Simulation summary

Task: estimate the HSE06 result for Cu2ZnSiS3Te (space group Amm2) (Cm order with 42% unlike pairs).
Answer: computed band gap 1.75 eV

Q: What does HSE06 give for Fr2I3K (space group No. 164) (P-3m1 order with 17% unlike pairs)?
A: The computed band gap is 4.43 eV.

Task: estimate the PBEsol+SOC result for MnAu2Ag6 (space group P-1).
Answer: computed band gap 0.00 eV

Q: What does WC give for Co3Ga (space group Pm-3m) (+1% biaxial strain in the (001) plane)?
A: The computed band gap is 0.00 eV.

Task: estimate the HSE06 result for F6SiSr (space group No. 148).
Answer: computed band gap 9.52 eV

Task: estimate the PBEsol result for C2H6S2 (space group P212121) (+4.5% shear strain between [100] and [010]).
Answer: computed band gap 3.92 eV

Q: What does r2SCAN give for Mg2Pb3S4Se (space group No. 44)?
A: The computed band gap is 0.98 eV.

Q: What does HSE03 give for YCo2Mg3 (space group P6/mmm)?
A: The computed band gap is 0.00 eV.

Q: What does HSE12s give for Al5Cu2Ir2Ni (space group No. 8) (-3% biaxial strain in the (010) plane)?
A: The computed band gap is 0.00 eV.

Q: What does LDA give for CdMg2S4Zn (space group No. 156)?
A: The computed band gap is 1.69 eV.

Q: What does HSE06 give for Pd3Pt3Ta2 (space group No. 47)?
A: The computed band gap is 0.00 eV.

Q: What does vdW-DF-C09 give for AuPd (space group No. 74)?
A: The computed band gap is 0.00 eV.

Q: What does HSE06 give for AsCaHg (space group No. 194)?
A: The computed band gap is 0.00 eV.

Task: estimate the r2SCAN+D3(BJ) result for C4H5IN2O (space group No. 2) (-4.5% biaxial strain in the (010) plane).
Answer: computed band gap 3.63 eV

Task: estimate the HISS result for CoInRe (space group No. 107).
Answer: computed band gap 0.00 eV

Task: estimate the r2SCAN result for CrN4TiW2 (space group No. 156) (P3m1 order with 9% unlike pairs).
Answer: computed band gap 0.00 eV

Task: estimate the PBEsol result for Mg2Mn4SSe4Te (space group No. 8).
Answer: computed band gap 0.24 eV

Q: What does HSE06 give for Lu2Pd6Sc3Y (space group No. 71) (-1% uniaxial strain along [001])?
A: The computed band gap is 0.00 eV.

Task: estimate the HSE06 result for FSeY (space group No. 194) (on the lattice of YSF).
Answer: computed band gap 2.89 eV

Q: What does HSEsol give for Mg3Se2Te (space group No. 156)?
A: The computed band gap is 2.37 eV.

Task: estimate the PBEsol+SOC result for VRh7 (space group P-6m2) (on the lattice of VCo7).
Answer: computed band gap 0.00 eV

Task: estimate the HSEsol result for Zr4V5 (space group I4/mmm) (no spin).
Answer: computed band gap 0.00 eV

Q: What does HSE06 give for Ag4SSe3Te4Y4 (space group No. 6)?
A: The computed band gap is 2.33 eV.

Q: What does HSE06 give for SeTe2Zn3 (space group No. 21) (+1.5% biaxial strain in the (001) plane, other dimensions held)?
A: The computed band gap is 1.00 eV.